Computed values

[PBEsol] MgMnSe2 (space group P4/mmm, #123), at a pressure of 10 GPa (remark: not the ground state): magnetic moment = 1.06 Bohr magnetons per atom
[PBEsol] NbFePd4 (space group Cmmm): magnetic moment = 0.00 Bohr magnetons per atom
[SOGGA11] Fe5Ir (space group Amm2, #38) (remark: doubtful: the cell isn't fully relaxed): magnetic moment = 0.01 Bohr magnetons per atom
[r2SCAN] Co5PbGe (space group P4/mmm, #123) (remark: doubtful: the cell isn't fully relaxed): magnetic moment = 1.12 Bohr magnetons per atom
[LDA (VWN)] V3Pd7 (space group C2/m, #12), FM spin arrangement: magnetic moment = 0.34 Bohr magnetons per atom
[r2SCAN] Co2PtNi3 (space group P3m1, #156), -3.6% (0001) biaxial strain, out-of-plane dimension fixed: magnetic moment = 1.00 Bohr magnetons per atom
[PBE] TiTaFe4 (space group P3m1, #156): magnetic moment = 0.00 Bohr magnetons per atom
[HSE06] KNaPuCl6 (space group Cm, #8): magnetic moment = 0.44 Bohr magnetons per atom